Compound & Symmetry & Functional & Energy above the convex hull [meV per atom] & Cohesive energy E$_c$ [eV per atom] & ρ$_{calc}$ [g/cm^3] & Formation energy per atom including spin-orbit coupling [eV per atom] \\
\hline
Ba3CdIrO6 & R-3c & DFT-r2SCAN & 0.0 & 5.01 & 7.60 & -2.172 \\